Lu4O4HF3 in No. 6 / OFR2 (remark: doubtful) / electron effective mass m* 1.36 mₑ
Ca4O4Br3Cl in No. 8 / r²SCAN+D3(BJ) (remark: doubtful) / electron effective mass m* 1.34 mₑ